DFT results

1. Sc2MnRu5B2 [P4/mbm]: DFT (r2SCAN) E<sub>form</sub> -0.52 eV per atom
2. monoclinic RbUSe<sub>2</sub>Cl [No. 11]: r²SCAN+rVV10 E<sub>form</sub> -1.78 eV per atom
3. monoclinic CsRbCuF<sub>6</sub> [No. 5]: DFT (r2SCAN) E<sub>form</sub> -2.13 eV per atom
4. cubic VCrFeAl [No. 216]: DFT (r2SCAN) E<sub>form</sub> -0.17 eV per atom
5. tetragonal cupric oxide (CuO) [No. 87]: DFT (r2SCAN) E<sub>form</sub> -0.69 eV per atom [measured: CuO (C2/c): formation enthalpy = -157 kJ/mol (298 K)]
6. monoclinic CdInBr<sub>2</sub>F [No. 11]: r²SCAN+rVV10 E<sub>form</sub> -1.34 eV per atom
7. orthorhombic Y<sub>2</sub>PdCuGa<sub>4</sub> [No. 38]: DFT (r2SCAN) E<sub>form</sub> -0.71 eV per atom
8. monoclinic NaTl<sub>2</sub>NpCl<sub>8</sub> [No. 10]: r²SCAN+rVV10 E<sub>form</sub> -1.66 eV per atom
9. Tb2Ni5C3 [P4/mbm]: DFT (r2SCAN) E<sub>form</sub> -0.38 eV per atom
10. AlIr₂HfSr [I4̄m2]: DFT (r2SCAN) E<sub>form</sub> -0.80 eV per atom
11. rhombohedral LiGaGeO<sub>4</sub> [No. 148]: DFT (r2SCAN) E<sub>form</sub> -2.04 eV per atom
12. Cu2PdGe [I-4m2]: DFT (r2SCAN) E<sub>form</sub> -0.13 eV per atom